Simulation summary

Task: estimate the r2SCAN result for TlTi4V2O4N4 (P2_1).
Answer: density 5.79 g/cm³, cohesive energy 6.18 eV/atom and states at Fermi level 0.334 per eV per atom

Task: estimate the r2SCAN result for K4IrO5 (I4).
Answer: density 4.09 g/cm³, energy above competing phases 22 meV/atom and cohesive energy 3.82 eV/atom

Task: estimate the HSEsol result for ordered Zn2Ge0.75Si0.25O4 (P-4m2).
Answer: density 6.13 g/cm³ and energy above competing phases 71 meV/atom

Q: What does r2SCAN give for Hf4Ge2N3 (P6_3/mmc)?
A: The density is 11.73 g/cm³, the energy above competing phases is 141 meV/atom, the cohesive energy is 6.58 eV/atom and the states at Fermi level is 0.36 per eV per atom.